C replacing O, plus added H, near the interface of an amorphous HfO2 layer on amorphous InGaZn4O7, distance from interface 1 into the amorphous HfO2: 0.2 Å by TASK (remark: one site in one model; shallow levels aren't counted; the passivant doesn't stay bonded at the defect; includes a wider rearrangement of the stack; its depth differs with its charge) -> stable charge state at the a-InGaZn4O7 VBM 7 e, stable charge state with the Fermi level at the conduction band minimum of a-InGaZn4O7 -1 e
missing O atom with N added, near the boundary of amorphous Al2O3 on amorphous InGaZn4O7, distance from interface 1 into the amorphous Al2O3: 1.9 Å by HISS (remark: one site in one model; shallow levels aren't counted; includes a wider rearrangement of the stack; a more oxidized form may be more stable) -> stable charge state at the a-InGaZn4O7 VBM 5 e